First-principles data

formula	symmetry	method	cell volume per atom [A^3/atom]
Rb2PoAt6	I4/m	r2SCAN+rVV10	46.6